* amorphous SiO2 with 4.1 OH/nm², reaction O-H* + HfCp2Me2 → O-Hf(C5H5)2Me* + CH4 (HfCp2Me2 = bis(cyclopentadienyl)dimethylhafnium) at a full inhibitor layer of trimethoxy(propyl)silane (bound by Si(nPr)(OMe)3 + H* → SiC5H13O2* + CH4O; 2.8 per nm²), less one molecule per cell,, 1.45 nm² cell: r²SCAN+rVV10 (remark: one patch of a glass that a learned potential made; the slab has a lower form) reacting H-C distance at the transition state 1.49 Å, reacting Hf-O distance at the transition state 2.47 Å, reacting O-H distance at the transition state 1.10 Å, reacting Hf-C distance at the transition state 2.49 Å